Simulation summary

tetragonal ordered In0.5Al0.5Se (space group I4/mcm), temperature: 300 / Boltzmann equation in the hybrid HSE06 / average phonon linewidth-to-frequency ratio at 300 K from the Boltzmann transport equation with HSE06 7.54 % / coherence fraction κ_C/κ_L at 300 K (HSE06, BTE) 10.97 %
monoclinic Mn2Cr3O12 (space group P21/c) / r2SCAN / theoretical bandgap energy 0.71 eV
perovskite LaZrO2N / r2SCAN / heat of formation -3.04 eV atom⁻¹
La2Sn2O7 (space group Fd-3m) / HSE06, on the structure from r2SCAN / electronic contribution to the relative permittivity at the HSE06 level 3.98
monoclinic TlCrSnS4 (space group Pm) / HSE06 / theoretical direct band gap 2.07 eV
trigonal MgZr5Ru6(10-13) slab (space group P-3m1) / r2SCAN / work function 3.34 eV
tetragonal NiAu3(101) slab (space group P4/mmm) / r2SCAN+rVV10 / work function 4.96 eV
huntite-type lanthanum scandium borate / G0W0 with spin-orbit coupling / theoretical bandgap energy 7.80 eV